Tl3Cd2I7 in Pbam by r²SCAN+rVV10 → bulk modulus 17 GPa